Computed values

Q: What does DFT (r2SCAN) give for Ti-site W in C5Mo2Si2Ti (R3m, #160) (substitution level 1/4)?
A: The density of states within about 0.4 eV of the Fermi level is 0.343 states/eV per atom.

Q: What does SG4 give for neutral Ge on the Cu site (4-fold site) in Cu3Ge4La2Pt (P-4m2, #115) (supercell size: 30 atoms)?
A: The density of states within about 0.4 eV of the Fermi level is 0.370 states/eV per atom.

Q: What does optB88-vdW give for Al6IrNi4Pt (P1, #1)?
A: The density of states within about 0.4 eV of the Fermi level is 0.379 states/eV per atom.

Q: What does DFT (PBEsol) give for Ir-site In (site 2 of 2) in IrSe2 (Pnma, #62) (substitution level 1/16) (remark: doubtful: the average over energy may be far from the value at the Fermi level itself, and can even change the other way)?
A: The density of states within about 0.4 eV of the Fermi level is 0.190 states/eV per atom.

Task: estimate the HISS result for Sc4InC2S (P-6m2).
Answer: density of states within about 0.4 eV of the Fermi level 0.127 states/eV per atom

Q: What does DFT (PBEsol) give for Al3Ni2Ru3Ti2 (P4mm, #99)?
A: The density of states within about 0.4 eV of the Fermi level is 0.418 states/eV per atom.

Q: What does vdW-DF3-opt2 give for Ru-site Co in Al5RuSc (P4/mmm, #123) (substitution level 1/4)?
A: The density of states within about 0.4 eV of the Fermi level is 0.365 states/eV per atom.

Q: What does HSEsol give for N-site Cl (next to 6 Hf) in CHf3N2Zr (R3m, #160) (substitution level 1/8)?
A: The density of states within about 0.4 eV of the Fermi level is 0.337 states/eV per atom.

Q: What does DFT (PBEsol) give for Ir substituting for Co in VCo3 (Pm-3m) (1 in 24)?
A: The density of states within about 0.4 eV of the Fermi level is 0.986 states/eV per atom.

Q: What does optB88-vdW give for As-site Sn in AsGa2In2N3 (P3m1, #156) (substitution level 1/4) (remark: doubtful)?
A: The density of states within about 0.4 eV of the Fermi level is 0.115 states/eV per atom.

Task: estimate the DFT (r2SCAN) result for a neutral Zn vacancy (14-fold site) in RhAu2Zn3 (P4/mmm) (24-atom cell).
Answer: density of states within about 0.4 eV of the Fermi level 0.282 states/eV per atom

Task: estimate the DFT (PBEsol) result for Cu substituting for Pd in Na2PdNiO4 (P2/m) (16.7% Cu).
Answer: density of states within about 0.4 eV of the Fermi level 0.312 states/eV per atom, spin polarisation near the Fermi level 30.19 %, net spin moment of the cell 11.31 μB and largest spin moment on one atom 1.399 μB

Q: What does DFT (PBEsol) give for neutral Al on the Ca site (20-fold site) in Al2Ca3Pt7 (C2/m, #12) (supercell size: 36 atoms)?
A: The density of states within about 0.4 eV of the Fermi level is 0.405 states/eV per atom.

Q: What does optB88-vdW give for Ge substituting for Al (site 1 of 2) in MgZr12Al3 (P4/mmm) (1 in 6)?
A: The density of states within about 0.4 eV of the Fermi level is 0.950 states/eV per atom.

Q: What does hybrid DFT (HSE06) give for neutral Sc on the Bi site in BiP2Sc3 (P63/mmc, #194) (supercell size: 36 atoms)?
A: The density of states within about 0.4 eV of the Fermi level is 0.375 states/eV per atom.

Task: estimate the DFT (PBEsol) result for Ni-site Li (next to 6 Fe, 2 Mn, 3 Ni and 1 Pt) in Fe2MnNi2Pt (Pm, #6) (x_Li = 8.33%).
Answer: density of states within about 0.4 eV of the Fermi level 0.968 states/eV per atom, spin polarisation near the Fermi level -11.78 % and largest spin moment on one atom 3.220 μB

Q: What does DFT (r2SCAN) give for P substituting for Te (site 1 of 4) in WTiMo2Te8 (P-6m2) (1 in 24)?
A: The density of states within about 0.4 eV of the Fermi level is 0.274 states/eV per atom.

Q: What does HISS give for In2Ti9Zn (P4/mmm, #123)?
A: The density of states within about 0.4 eV of the Fermi level is 0.796 states/eV per atom.

Q: What does BLYP give for CoCu10PdPt2 (Pm, #6)?
A: The density of states within about 0.4 eV of the Fermi level is 0.484 states/eV per atom, the spin polarisation near the Fermi level is -30.29 % and the largest spin moment on one atom is 1.507 μB.

Task: estimate the hybrid DFT (HSE06) result for Cu-site Au in CoCuNiTi (Pmmm, #47) (substitution level 1/8).
Answer: density of states within about 0.4 eV of the Fermi level 0.223 states/eV per atom

Q: What does DFT (r2SCAN) give for a neutral Ge-on-Mg antisite (next to 8 Au and 6 Mg) in Mg4Au3Ge (P4/mmm) (32-atom cell) (remark: doubtful)?
A: The density of states within about 0.4 eV of the Fermi level is 0.264 states/eV per atom.

Q: What does DFT (r2SCAN) give for Cu-site Au in Co5Cu2Ru (P-6m2, #187) (x_Au = 12.5%)?
A: The density of states within about 0.4 eV of the Fermi level is 0.795 states/eV per atom, the spin polarisation near the Fermi level is -48.25 %, the net spin moment of the cell is 39.27 μB and the largest spin moment on one atom is 1.935 μB.

Task: estimate the DFT (PBEsol) result for Cu4Ti (I4/m, #87) (remark: doubtful: it relaxed to a cell whose proportions differ from the given one's by over 8%).
Answer: density of states within about 0.4 eV of the Fermi level 0.566 states/eV per atom

Q: What does DFT (PBEsol) give for Au-site Mo in purple plague (Al2Au) (x_Mo = 25%)?
A: The density of states within about 0.4 eV of the Fermi level is 0.446 states/eV per atom.